According to r²SCAN+rVV10, a Pca2_1 Hf₀.₅Zr₀.₅O₂ (101) slab in vacuum (8 cation layers) (polar axis: c, ordering: alternate Hf and Zr planes, adsorbates per 37 Å²: 1 NH₂⁻ on positive face, 1 H⁺ on negative face) (remark: not checked against measurements) has an effective coordination number (ECN) in cation layer 1, counting from the positively polarised face of 5.3, an effective coordination number (ECN) in cation layer 2, counting from the positively polarised face of 6.4, an effective coordination number (ECN) in cation layer 3, counting from the positively polarised face of 6.8, an effective coordination number (ECN) in cation layer 4, counting from the positively polarised face of 6.7, an effective coordination number (ECN) in cation layer 5, counting from the positively polarised face of 6.8 and an effective coordination number (ECN) in cation layer 6, counting from the positively polarised face of 6.8.
According to r²SCAN+rVV10, an isolated slab with 10 metal-atom layers built from bulk P21/c ZrO₂ in the (110) orientation (nothing adsorbed on either face) (remark: not checked against measurements) has an effective co-ordination number of cation layer 1, counting inwards from each face and averaging the two of 5.3, an effective co-ordination number of cation layer 2, counting inwards from each face and averaging the two of 6.5, an effective co-ordination number of cation layer 3, counting inwards from each face and averaging the two of 6.7, an effective co-ordination number of cation layer 4, counting inwards from each face and averaging the two of 6.7 and an effective co-ordination number of cation layer 5, counting inwards from each face and averaging the two of 6.7.
At the r²SCAN+rVV10 level, a Pca2_1 HfO₂ (011) slab in vacuum (8 cation layers) (polar c axis, F⁻ adsorption on the positive face and F-for-O substitution on the negative face, 2 of each per 37 Å² surface cell) (remark: not checked against measurements; it may have no barrier to the lower form; only metastable) shows an effective coordination number (ECN) in cation layer 1, counting from the positively polarised face of 5.6, an effective coordination number (ECN) in cation layer 2, counting from the positively polarised face of 6.7, an effective coordination number (ECN) in cation layer 3, counting from the positively polarised face of 6.6, an effective coordination number (ECN) in cation layer 4, counting from the positively polarised face of 6.9, an effective coordination number (ECN) in cation layer 5, counting from the positively polarised face of 7.0 and an effective coordination number (ECN) in cation layer 6, counting from the positively polarised face of 6.8.